GGA-PBE predicts that Ta2LiNaO6 (#155) (+4.5% [1-100] uniaxial strain, lateral dimensions fixed) (remark: doubtful) has a directional harmonic mean hole mass ⟨1/mh*⟩⁻¹ of 3.539 m_0.
PBE+D4 predicts that AlGaO3 (#160) ((0001) in-plane biaxial strain of +2%, no out-of-plane cell relaxation) has an electron band mass of 0.29 m_0.
PET-OMat-S (machine-learned potential) gives ordered NaCl0.6Br0.4 (#71) a minimum optical phonon frequency ω_min at the Γ point (imaginary modes negative) of 60.36 cm^-1.
PET-OMAD-S+D3(BJ) (machine-learned potential) predicts that BiSb5Te6 (#156) (+1% [11-20] uniaxial strain, lateral dimensions fixed) has a total energy per atom referenced to zero strain of 0.680 meV/atom and an axial stress under uniaxial loading (tensile positive) of 0.719 GPa.